DFT results

formula & symmetry & case & theory & remark & work function [eV] & experimental value \\
\hline
HfCuSi2 (hafnium copper silicide) & P4/nmm & (100) facet, 5.5 Å thick film & r2SCAN-L & - & 4.3 & - \\
intermetallic Mn2Bi3 & - & slab cut parallel to the (0001) plane, ~9 Å thick, outermost Mn replaced by Cr & r2SCAN & - & 3.7 & - \\
Hf2TiS5Se & - & point defect Sb_Hf (next to 6 S) in a sheet, Sb doping level: 25% & sX-LDA & doubtful: the k-mesh, or the interpolation on it, may be too coarse & 6.3 & - \\
TaIr & - & (101) film, about 11 Å thick ({210} on the underlying cubic axes) & mBEEF & - & 4.9 & - \\
intermetallic FePt2 & - & slab cut parallel to the (10-10) plane, ~15 Å thick, outermost Fe replaced by Os & TM & - & 5.0 & - \\
intermetallic Sr2Ag & - & slab cut parallel to the (101) plane, ~10 Å thick, outermost Sr replaced by In & r2SCAN & - & 3.2 & - \\
Zr3Pt2AuAl3 & P-62m & (10-10) surface, 5.9 Å film & r2SCAN+SOC & - & 3.6 & - \\
intermetallic RhAg3Zn4 & P4/mmm & (110) facet, 10.8 Å thick film & r2SCAN & - & 4.6 & - \\
Sc2PdSi2 (scandium palladium silicide) & P4/mbm & (100) facet, 12.6 Å thick film & TM & - & 3.6 & - \\
Sc6Au5Ga & Cmmm & (010) surface, 21.4 Å film & optB88-vdW & - & 3.4 & - \\
intermetallic CaMgCu & Pbcm & (100) facet, 17.1 Å thick film & r2SCAN & - & 2.8 & - \\
intermetallic CaPtAuAl2 & P4/nmm & (100) facet, 8.6 Å thick film & HSE06 & - & 3.9 & - \\
intermetallic PdAuSn & I4mm & (110) facet, 10.0 Å thick film & r2SCAN+SOC & - & 4.7 & - \\
intermetallic MoIr2Al & P4/mmm & (110) facet, 8.0 Å thick film & r2SCAN+SOC & - & 4.8 & - \\
LaNiGe (lanthanum nickel germanide) & P4/nmm & (100) facet, 8.4 Å thick film & BLYP & - & 2.2 & - \\
Zr3In & P63/mmc & (0001) surface, 10.3 Å film & PBEsol & - & 4.1 & - \\
NbW3 & Fm-3m & (110) surface, 6.7 Å film & PBEsol & - & 4.8 & - \\
intermetallic Ti2V2Mn & I4/mmm & (110) facet, 4.3 Å thick film & r2SCAN & doubtful & 4.4 & - \\
PdTeSe & P2_1/m & (010) facet, 7.8 Å thick film & HSE06 & - & 4.8 & - \\
intermetallic Pt4PdZn5 & P4/mmm & (110) facet, 8.0 Å thick film & HSE06 & - & 4.5 & - \\
intermetallic MgScHfFe & P4mm & (110) facet, 10.8 Å thick film & LDA & - & 3.9 & - \\
TaB2 (tantalum boride) & I4_1/amd & (100) facet, 9.5 Å thick film & AM05 & - & 4.8 & TaB2 (P6/mmm): work function 4.09 eV (298 K) \\
RuCuZn2 & - & (110) film, about 8 Å thick, with Pd for the outermost Cu & PBEsol & - & 4.9 & - \\
intermetallic InAuCuBi & P3m1 & (11-20) facet, 4.3 Å thick film & r2SCAN+SOC & - & 4.5 & - \\
intermetallic PdAl & - & slab cut parallel to the (110) plane, film thickness ~10 Å & BLYP & - & 4.0 & - \\
intermetallic Ni2Sn & P6_3/mmc & (11-20) facet, 8.5 Å thick film & HISS & - & 4.8 & - \\
intermetallic Y3ScIr4 & P4/mmm & (110) facet, 6.9 Å thick film & PBEsol & - & 3.9 & - \\
Y2PTe & P6_3/mmc & (11-20) facet, 10.1 Å thick film & PBEsol & - & 3.4 & - \\
intermetallic CaMn2Bi2 & P2_1/m & (010) facet, 6.1 Å thick film & PBEsol & not the ground state & 3.3 & - \\
Ta4AlGe & I422 & (100) surface, 12.5 Å film & SOGGA & - & 3.9 & - \\
intermetallic CrCo5 & Amm2 & (010) facet, 6.1 Å thick film & r2SCAN & doubtful & 4.5 & - \\
Zr3O (zirconium oxide) & R-3c & (10-10) facet, 8.1 Å thick film & vdW-DF-cx & - & 2.5 & - \\